At the r²SCAN level, NiAl (CsCl prototype), Σ3 (112)[11̄0] symmetric tilt grain boundary, Ti on Al site (substitutional at an Al site 3.6 Å from the GB plane, one solute per 0.80 nm²) (remark: not checked against measurements) shows an E_seg relative to a substitutional site in bulk NiAl (negative if bound) of -0.01 eV.